First-principles data

Within r2SCAN+rVV10//rev-vdW-DF2, an EtCp overlayer on the (110) face of molybdenum (1.12 nm² cell) (remark: not checked against measurements; at best metastable in rev-vdW-DF2; a forced packing, past saturation) is found to have an average formation energy per adsorbate with respect to CH<sub>4</sub> and H<sub>2</sub> gases, 4.5 adsorbates/nm² of 6.68 eV.

The etch step (*O)Si(CH3)3 + HF(g) → *OH + SiF(CH3)3(g) (HF breaking the last Si-O back bond) on α-cristobalite SiO2(101) with 2.4 OSiMe3 and 2.4 OH per nm² (1.63 nm² cell) was studied in transition-state theory on ωB97M-V//r2SCAN+rVV10 with a CCSD(T) cluster correction (remark: r2SCAN+rVV10 missed its lab check on barriers), where its log10 of the pseudo-first-order rate constant in s⁻¹ per free site, from the gas at 1 Torr and 25 °C equals -14.1, its log10 of the pseudo-first-order rate constant in s⁻¹ per free site, from the gas at 1 Torr and 250 °C equals -7.1, its log10 of the pseudo-first-order rate constant in s⁻¹ per free site, from the gas at 1 Torr and 600 °C equals -3.3, its log10(k/s⁻¹) from the adsorbed state at 25 °C equals -11.3, its log10(k/s⁻¹) from the adsorbed state at 250 °C equals -1.0 and its log10(k/s⁻¹) from the adsorbed state at 600 °C equals 4.4.